First-principles data

compound	space group	case	theory	remark	result
MgGa2SnAs4(102) slab	I-42m, no. 121	-	r2SCAN	-	r²SCAN adsorption energy E_ads of molecularly adsorbed H2 -0.09 eV
Sc3MoN4	P2/c, no. 13	point defect V_N^0	r2SCAN	-	vacancy-induced change in total magnetic moment 1 μB
MgCdO2	R-3m, no. 166	point defect Be_i	r2SCAN	-	lattice volume expansion due to a single beryllium interstitial 17.3 Å^3; change in the cell's net magnetic moment due to a single beryllium interstitial 0.00 μB
Gd7FeSc8O16	R-3m, no. 166	-	HSE06	-	computed band gap 0.00 eV
CrVMoO7	P-1, no. 2	u: Cr 2.6	r2SCAN+U with 2.6 eV on Cr	-	oxygen evolution overpotential η 0.44 V; ΔG_O* − ΔG_OH* 1.52 eV; Gibbs free energy of OH adsorption 1.67 eV
cubic KCaF3	-	-	r2SCAN	-	atomic volume 17.2 A^3/atom
Ca5In2As6	Pbam, no. 55	-	r2SCAN	-	formation energy from the elements -1.11 eV per atom
Sc2Ti3Si4	P2_1/c, no. 14	-	r2SCAN	-	shear modulus G 91 GPa; Young's modulus E 220 GPa
Mn2VGe	Fm-3m	(110) surface	r2SCAN+rVV10	-	work function 4.51 eV
Hf2Rh3Cd	P-3m1, no. 164	-	r2SCAN	-	formation energy from the elements -0.83 eV per atom
α-Mn2GeO4	-	-	HSE06, on the structure from r2SCAN+U	-	clamped-ion dielectric permittivity ε(∞) 3.52
MgCdZn2Se4	I-4, no. 82	-	r2SCAN+rVV10	-	Wulff-shape surface energy Σγ_hkl A_hkl/ΣA_hkl 0.55 J/m2; area fraction of the dominant facet family in the Wulff shape 67 %; flatness of the Wulff polyhedron 1.01; elongation of the equilibrium crystal shape 1; degree of sphericity of the equilibrium crystal habit 0.905; energy of formation of a 5 nm nanocrystal -0.836 eV per atom
Cu2CdSiTeS3	Cm	-	HSE06	-	computed minimum direct band gap 1.84 eV; density 4.76 g/cm3; decomposition energy (negative if stable) 47 meV per atom
Mn3Fe	P1, no. 1	-	r2SCAN	-	bulk elastic modulus 75 GPa
ZrTaC2	R-3m, no. 166	-	r2SCAN	-	γ (most stable face and termination) 1.70 J/m2; work function of the most stable termination of the lowest-energy surface 3.38 eV
Bi4InTe7	P-3m1, no. 164	-	r2SCAN+rVV10	-	elongation of the equilibrium crystal shape 1; flatness of the Wulff polyhedron 2.543; area fraction of the dominant facet family in the Wulff shape 51 %; Wulff-shape surface energy Σγ_hkl A_hkl/ΣA_hkl 0.29 J/m2; energy of formation of a 5 nm nanocrystal -0.184 eV per atom; degree of sphericity of the equilibrium crystal habit 0.80
Cu3AlS4(111) slab	I-42m, no. 121	-	r2SCAN	-	γ_surf 0.66 J/m2
V2Ru3Si	Cmmm	neutral V vacancy	r2SCAN	-	vacancy-induced change in total magnetic moment -3.68 μB
Hg2CdTe3	Cc, no. 9	point defect Cl_i	r2SCAN+rVV10	with the framework broken	Eb of one added Cl atom -0.31 eV
CrGe3S8F48	C2/m, no. 12	-	r2SCAN+rVV10	-	formation energy from the elements -2.10 eV per atom
NiAs-type PtBi(21-30) slab	-	-	r2SCAN	-	work function 4.31 eV
Mn3GaC	Pm-3m	(310) surface	r2SCAN	-	γ_surf 1.72 J/m2
CuAsTe	Pnma	-	r2SCAN	-	shear modulus G 23 GPa; Young's modulus E 62 GPa
HfZrC2	R-3m, no. 166	-	r2SCAN	-	magnetization M 0.00 μ_B/atom